Simulation summary

Within RPBE//rev-vdW-DF2, atomic I adsorbed on Co/Si-terminated CoSi(100) precovered with 1.9 (EtCp) per nm² (1.56 nm² cell) (remark: the same calculation in rev-vdW-DF2 missed its lab check on clean surfaces) is found to have an E_ads (negative if bound) of -2.09 eV.
an unsupported (0001)-oriented slab of 4 cation layers from the P-3m1 hexagonal polymorph of La₂O₃ (indices based on a 3.9 × 3.9 × 6.1 Å unit cell, 2×2 supercell, coverage of 3 NH₃ per 53 Å² on each side) was studied in r²SCAN+rVV10 (remark: not checked against measurements), where its effective CN in cation plane 1, numbered from the surface inward and averaged over both faces equals 5.3 and its effective CN in cation plane 2, numbered from the surface inward and averaged over both faces equals 6.0.
Within PBEsol at r²SCAN's lattice, the H-B pair (Hᵢ–B_In) in zinc-blende indium phosphide (charge -1, C3v symmetry, local vibrational mode: the 3rd highest of 7 found about its light atoms, 2-fold degenerate) (remark: the defect has a further local mode, which wasn't calculated) is found to have a harmonic vibrational frequency (64-site supercell, single k-point) of 550 cm⁻¹.
Within r²SCAN on r²SCAN+rVV10 geometries, a C atom (bonded to 2 H, C and Al; C-C 1.54 Å, C-Al 1.98 Å) of intact adsorbed AlEt3 on hydroxylated m-ZrO₂(1̄11) slab with 4.5 bridge-bonded OH per nm² of surface (0.75 nm⁻² coverage) (remark: a bond of the surface opens) is found to have a Bader effective charge of carbon in the ground state of -0.63 e, a Bader charge of C with the core hole (hole charge included) of -1.26 e and an increase in the adsorbate's Bader electron population with the core hole (an overestimate of the charge transfer) of 0.11.
Within PBEsol on rescaled r²SCAN geometries, a self-supporting film (orientation (101), thickness 0.75 nm) of tetragonal CuAl₂ (copper dialuminide) (I4/mcm) (conduction along [11̄1̄] at 300 K, slab of 12 atomic layers cleaved to leave Al 0.34 Å above the underlying Cu plane on each face, ordered array of 4.3 O adatoms per nm² on the upper face) (remark: not checked against measurements) is found to have a ballistic Landauer conductance per unit width at μ − E_F = -0.2 eV of 5.32 G₀/nm, a ballistic Landauer conductance per unit width at μ − E_F = -0.1 eV of 4.71 G₀/nm, a ballistic Landauer conductance per unit width at μ − E_F = +0.1 eV of 4.61 G₀/nm and a ballistic Landauer conductance per unit width at μ − E_F = +0.2 eV of 5.49 G₀/nm.
Within HSE06 on r²SCAN geometries, orthorhombic Si₂N₂O (disilicon dinitride oxide) (Cmc2₁) (sinoite, c < b < a, (001) plane sheared along [110], other stress components allowed to relax) (remark: on a coarse k-mesh that may miss the band edges) is found to have a band gap at the r2SCAN maximum stress of 5.39 eV.
Gallium atoms randomly occupying molybdenum lattice sites in cubic Mo (molybdenum) (Im3̄m) (3.0 defects per 100 lattice sites) was studied in r²SCAN on PBEsol geometries, where its electronic density of states at the Fermi energy, N(E_F) equals 0.52 states/(eV atom).
Within B3LYP-D4/C-PCM, the second intermediate of aqueous In-Sb bond oxidation by Br₂ in the InSb cluster model In(OH)₂(H₂O)-SbH₂ (3 further explicit waters, etchant at 1 mol/L, multistep oxidation; at this point: with the bond whole and no new group other than water on the metal after the oxidant has split) is found to have an indium–antimony separation along the bond to the leaving group of 3.133 angstrom.
A Na-on-Pd substitution (Na_Pd) in hexagonal Pd₂Si (palladium silicide) (P6̄2m) (lowest-energy inequivalent site, rich limits bounded by the elemental phases or spontaneous vacancy formation, competing compounds not considered) was studied in PBEsol on r²SCAN geometries (remark: not checked against measurements), where its solution energy of Na under Pd-rich conditions, relative to bulk Na equals 1.12 eV and its solution energy of Na under Si-rich conditions, relative to bulk Na equals -0.03 eV.
The reaction O-H* + Hf(NEtMe)4 → O-Hf(NEtMe)3* + HNEtMe (first ligand exchange) on hydroxylated m-HfO₂(1̄11) surface with 2.3 nm⁻² terminal OH, 2.3 nm⁻² bridging OH and 2.3 nm⁻² H₂O (1.31 nm² surface cell) was studied in rev-vdW-DF2//r²SCAN+rVV10 (remark: r2SCAN+rVV10 missed its lab check on barriers; other bonds change too; the path ends above the lowest product, and the step's own rise may be far lower), where its overall E_a (max. rise from any state to a later state, incl. desorption) equals 0.81 eV.
Within r²SCAN, a Zn atom (bonded to 4 O; 3.60 Å from the defect) at interstitial H (charge -1; as H on metal; nearest metals Zn at 1.7 Å, In at 2.0 Å, Zn at 2.8 Å, In at 3.3 Å and Zn at 3.4 Å) in amorphous In-Ga-Zn oxide (In:Ga:Zn = 1:1:4) (remark: not checked against measurements; a learned potential made the glass; usually not the lowest form at this charge; without the cell's charged background, about 0.2 eV higher per unit of positive charge; with the core hole its sign may differ) is found to have an initial-state contribution to the Zn 1s binding energy shift from the average over Zn atoms in the defect-free film of 0.08 eV and a defect-induced initial-state shift in the Zn 1s binding energy of the same atom of -0.10 eV.
gaseous LaCl (name: lanthanum monochloride) was studied in binary-encounter-Bethe (BEB) theory on G0W0 levels//ωB97X-D3(BJ) (remark: not checked against measurements; a ground state's spin is unsure; spin-contaminated), where its maximum total ionisation cross section by electron impact equals 11.8 Å² and its electron energy E_max at peak ionization cross section equals 50 eV.
gaseous BCl2(iPr-amd)⁻ (doublet, anion of: dichloro(N,N'-diisopropylacetamidinato)borane) was studied in ωB97X-D3(BJ), where its zero-point energy correction equals 6.816 eV.
Within r²SCAN+rVV10, a surface O atom (bonded to Si, and to Ga of the adsorbate; 0.3 Å below the adsorbate-free surface's top heavy atom) beside the adsorbed product of the step O-GaMe2* + O3 → O-GaMe(OOOMe)* (earlier: GaMe3 binds at O-H and loses Me as CH4) on α-cristobalite SiO2(101) with 4.9 single silanols per nm² (coverage 0.61 per nm²) (remark: the product may have lower forms) is found to have an O–Si bond length of 1.59 angstrom and a bond length between surface O and adsorbate Ga of 1.81 angstrom.
an extra Ti atom in organosilicate glass (SiCOH) with CH2 as a quarter of its bridges (charge 0, mean over cells' lowest sites) was studied in PBEsol on r²SCAN geometries (remark: not checked against measurements; the glass is a bond-switching model), where its dissolution energy relative to bulk Ti equals 2.78 eV and its insertion energy relative to an isolated Ti atom equals -3.05 eV.
Within harmonic transition-state theory on RPBE//rev-vdW-DF2, the step with initial state cyclo[C(CH₃)(NCH₃)N(CH₃)Si]* and final state SiC(CH₃)(NCH₃)₂* on Co (0001) (remark: an earlier saddle may be higher; only an estimate, as no saddle converged) is found to have a decadic logarithm of the forward rate coefficient in s⁻¹ at 200 °C of 2.9, a decadic logarithm of the forward rate coefficient in s⁻¹ at 300 °C of 4.7, a decadic logarithm of the forward rate coefficient in s⁻¹ at 400 °C of 5.9 and a 300 °C reverse rate constant, log10(k/s⁻¹) of 10.7.
Within rev-vdW-DF2, an ordered monolayer of C6H6O (R-OH → RO* + H*, R = phenyl, H* on a surface anion) on bare α-Al₂O₃(11̄02) slab (molecular coverage 2.74 nm⁻², 2 per periodic cell) (remark: this kind of calculation missed its lab check; such changes were mostly too negative) is found to have a work function shift ΔΦ on coating (vacuum-level step, excluding band bending) of -0.39 eV.
The H-N pair (Hᵢ–N_O) in rock-salt magnesium oxide (charge -1, spin 1/2, about Cs symmetry, nucleus: Mg with 1 H at 1.85 Å, 1 N at 2.03 Å and 5 O at 2.09 to 2.26 Å, 1.85 Å from the atom with the most spin) was studied in PBEsol on HSE06 geometries (remark: this charge is never the stable one; the isotropic part lacks core polarization), where its A_iso(²⁵Mg) equals -1.65 MHz and its anisotropic ²⁵Mg hyperfine coupling constant b (A∥ = a + 2b) equals -0.77 MHz.
Within ωB97M-V/SMD//B3LYP-D4 with no outer waters, [NiI₂(H₂O)₄](aq) (six-coordinate octahedral, total spin 1) is found to have a Wiberg bond order of the Ni–I bond of 0.27 and a Ni–OH2 Wiberg bond index of 0.16.
Within GGA-PBEsol, interstitial N at the coincidence interface of Si-terminated CoSi2(111) with Si-terminated 3C-SiC(111) (one solute atom per 1.10 nm², matched at 9:13 surface cells, rotated by 13.9°, SiC strained by 1.5% and 1.5%) (remark: the same calculation in r2SCAN missed its lab check; an idealized interface, with no sites tried inside the SiC) is found to have a Rice-Wang embrittlement energy per solute atom, signed negative for embrittlers and positive for cohesion enhancers, solute ending up on the CoSi₂ fracture surface of 0.36 eV.
An ordered monolayer of the thiol C12H10S (R-SH → RS* + ½ H2, R = biphenyl-4-yl) on clean Al(111) (molecular coverage 3.63 nm⁻², 1 per periodic cell) was studied in r²SCAN+rVV10 on rev-vdW-DF2 geometries (remark: this kind of calculation missed its lab check; such changes were mostly too negative; a thicker slab binds a little more weakly), where its Φ_coated − Φ_uncoated equals -0.66 eV.
Within r²SCAN with HSE06 band edges, a C-on-Si substitution (C_Si) in zircon-type ZrSiO₄ (atoms exchanged with reservoirs of the pure elements) (remark: not checked against measurements) is found to have a defect formation energy with E_F halfway between the VBM and CBM of 6.34 eV and a ground-state defect charge for E_F − E_V = E_g/2 of 0.00 e.
polar orthorhombic (Pca21) Hf0.5Zr0.5O2 with C on 1.56% of the anion sites and compensating vacancies on 1.56% of the O sites (stress-free, one quasi-random Hf16Zr16CO62 cell) was studied in GGA-PBEsol, where its average clamped static dielectric constant equals 26.1, its static dielectric constant along the long a axis at fixed strain equals 21.4, its strain-clamped static dielectric constant ε_bb equals 28.8 and its low-frequency dielectric constant along [001], the polar axis, at constant strain equals 28.1.
An O atom (bonded to 3 Ga; 2.35 Å from the defect) at an O vacancy holding two H (charge 0; as two H on metals; the missing O was bonded to 2 In and 2 Ga; nearest metals Ga at 2.2 Å, Ga at 2.2 Å, In at 2.3 Å, In at 2.8 Å and In at 3.4 Å) in amorphous indium gallium oxide with an atomic In:Ga ratio of 1:1 was studied in r²SCAN (remark: not checked against measurements; a learned potential made the glass; with the core hole its sign may differ), where its initial-state contribution to the O 1s binding energy shift from the average over O atoms in the defect-free film equals 0.32 eV and its defect-induced initial-state shift in the O 1s binding energy of the same atom equals 0.16 eV.
Within r²SCAN, a Ga atom (bonded to 5 O; 3.93 Å from the defect) at an O vacancy (charge +2; the missing O was bonded to 3 Ga; nearest metals Ga at 1.8 Å, Ga at 2.4 Å, Ga at 2.6 Å, Ga at 2.9 Å and Ga at 3.3 Å) in amorphous gallium zinc oxide with an atomic Ga:Zn ratio of 5:1 (remark: not checked against measurements; a learned potential made the glass; includes a lasting rearrangement of the glass; without the cell's charged background, about 0.2 eV higher per unit of positive charge; with the core hole its sign may differ) is found to have an initial-state contribution to the Ga 1s binding energy shift from the average over Ga atoms in the defect-free film of -0.14 eV and a defect-induced initial-state shift in the Ga 1s binding energy of the same atom of 0.14 eV.
Within r²SCAN+rVV10, a wurtzite-type Al₀.₆₇Sc₀.₃₃N(0001) capacitor with Ti-terminated TiN(111) electrodes at zero bias (8 cation planes thick, ordered alloy with zigzag chains of the rarer cation, rock-salt TiN strained to fit the film, abrupt single-domain model, with Sc in place of all the outermost cations at its top interface, polarized toward the top interface, planes counted from the interface that the polarization points away from) (remark: not checked against measurements; the electrode is strained by up to 5.6%) is found to have a polar cation–anion offset (out of plane, cation plane no. 7) of 0.52 angstrom and a polar cation–anion offset (out of plane, cation plane no. 8) of 0.00 angstrom.
Within r²SCAN+rVV10, a Sb monomer at a close-packed step on W(110) (remark: the slab's magnetism may be an artefact) is found to have a d(W)_min at the bottom of the step of 2.80 angstrom, a Bader atomic charge at the step foot of -0.39 e and a magnitude of the Hirshfeld spin moment at the step's foot of 0.00 μ_B.
The S-Fe pair (S_O–Fe_Ga) in beta-gallium oxide (C2/m) (charge 0, spin 5/2, on the O site with 3 Ga at a mean 1.91 Å and the Ga site with 6 O at a mean 2.00 Å, about C1 symmetry, nucleus: S with 2 Ga at 2.18 to 2.28 Å and 1 Fe at 2.31 Å, part of the defect, 2.31 Å from the atom with the most spin) was studied in r²SCAN on HSE06 geometries, where its ³³S quadrupolar coupling constant C_Q equals -7.86 MHz and its Voronoi spin population of the atom equals 0.154 electrons.
Within r²SCAN with half a core hole, an O atom (neighbours Zn at 1.96 Å (which has 4 O), Zn at 2.01 Å (4 O), Zn at 2.02 Å (4 O), In at 2.13 Å (5 O)) in amorphous In-Zn oxide (In:Zn = 1:2) (defect-free, quenched sample 6, 1 eV broadening, energy scale calibrated to ZnO's measured peak) (remark: such values missed their lab check; a learned potential made the glass) is found to have an O K-edge absorption onset at a cross section of 0.25 Mb of 532.17 eV, a center of gravity of the O K-edge absorption from 528 to 548 eV of 538.62 eV, an O K-edge XAS peak position (1st of 2 peaks) of 535.2 eV and an absorption peak position E_peak at the O K edge (peak 2 of 2) of 539.0 eV.
The vacancy-B pair (V_N–B_Al) in w-aluminum nitride (q = +1, point group Cs) was studied in r²SCAN, where its mean separation of the defect's boron atom from 3 neighbouring nitrogen atoms equals 1.534 angstrom and its total spin moment m_spin equals 0 μ_B.
the reaction N2H4* → 2 NH2* on Ru(0001) precovered with 1.3 dmbd per nm² (1.59 nm² cell, dmbd: 2,3-dimethylbutadiene) was studied in RPBE//rev-vdW-DF2 (remark: not checked against measurements), where its energy of reaction with all species adsorbed separately equals -1.60 eV.
gaseous C5Me5H (name: pentamethylcyclopentadiene) was studied in binary-encounter-Bethe (BEB) theory on G0W0 levels//ωB97X-D3(BJ) (remark: not checked against measurements), where its electron-impact total ionization cross section (TICS) at 50 eV equals 26.2 Å², its electron-impact total ionization cross section (TICS) at 70 eV equals 27.5 Å², its electron-impact total ionization cross section (TICS) at 100 eV equals 26.5 Å², its electron-impact total ionization cross section (TICS) at 200 eV equals 20.7 Å², its electron-impact total ionization cross section (TICS) at 500 eV equals 12.0 Å² and its electron-impact total ionization cross section (TICS) at 1000 eV equals 7.25 Å².